First-principles data

[DFT (r2SCAN)] β-cadmium(II) oxalate, at 300 kelvin: median group velocity of heat-carrying phonons along the direction of lowest thermal conductivity = 1.9 km s⁻¹, median lifetime of the phonons responsible for heat conduction along the hardest heat-flow direction = 8.0 ps
[DFT (r2SCAN)] tetragonal Nd₂Fe₂O₃Se₂ (space group I4/mmm), at 600 kelvin: median speed of heat-carrying phonons along the highest-κ direction = 2.0 km s⁻¹, median relaxation time of heat-carrying phonons along the highest-κ direction = 1.5 ps
[DFT (r2SCAN)] KSb(PO4)2 (space group R-3), at 300 K: median group velocity of heat-carrying phonons along the direction of lowest thermal conductivity = 1.4 km s⁻¹, median lifetime of the phonons responsible for heat conduction along the hardest heat-flow direction = 5.0 ps
[DFT (r2SCAN)] orthorhombic Cs₂Ni₃S₄ (space group Fmmm), at 300 kelvin: median speed of heat-carrying phonons along the highest-κ direction = 1.7 km s⁻¹, median relaxation time of heat-carrying phonons along the highest-κ direction = 5.8 ps